Simulation summary

three-coordinated Ge defect (2 × Ge, 1 × O neighbors) near the interface of Ge(001) with Al$_{2}$O$_{3}$, 0.9 Å into the Ge from interface 1, the upper (001) face of Ge against Al2O3, total charge +1, reaction: Ge-H + H in a bond of the channel → bare Ge + H2 / HSE06 (remark: one path at one site in one model; the bonds that change differ from those named; not checked against measurements) / forward energy barrier: 0.92 eV
gas-phase dissociative ionization e⁻ + n-C3F7OCF=CF2 → CF2CFOCF2CF2 + CF3⁺ + 2 e⁻, parent molecule: perfluoro(propyl vinyl ether) / ωB97M-V//ωB97X-D3(BJ) / thermodynamic threshold energy at 0 K: 12.92 eV